First-principles data

Fe2CoNi (P-6m2), neutral Ni vacancy, 36-atom cell by PBEsol → electronic density of states near the Fermi level (within about 0.4 eV) 1.574 states/eV per atom, spin polarisation near the Fermi level -5.30 %, total spin moment m_s of the cell 56.82 μB, highest spin moment of any atom 2.201 μB
ordered MnNi5Al0.5Ga1.5 (Amm2) by r2SCAN (remark: doubtful: it includes the strain energy of another functional's geometry) → ΔE_f -0.3 eV per atom
MnFe2PdNi2 intermetallic, (110)-cut slab, slab thickness of about 7 Å by PBEsol → lattice parameter a 3.686 angstrom, unit-cell edge length b 10.53 angstrom, mean nearest-neighbour distance 2.441 angstrom, thickness excluding van der Waals radii 6.138 angstrom
titanium niobium gallium carbide TiNbGaC (P-6m2) by HSE06 → ΔE_f -0.8 eV per atom
Ni2Ge (P-62m), As substituting for Ge (site 1 of 2), 1 in 9 by optB86b-vdW (remark: doubtful: it includes the strain energy of another functional's geometry) → substitutional energy 0.2 eV
Hf3S2SeTe3, atomically thin sheet by TASK → ionization potential 4.9 eV
ZrVS2Se2 (P-3m1), P dopant on a S site (P_S), 1/8 substitution by rev-vdW-DF2 → electronic density of states near the Fermi level (within about 0.4 eV) 0.469 states/eV per atom, spin polarisation near the Fermi level 43.45 %, total spin moment m_s of the cell 3.853 μB, highest spin moment of any atom 1.099 μB
Mg2Sc3Zr intermetallic (P4/mmm) by PBEsol → bulk modulus 56 GPa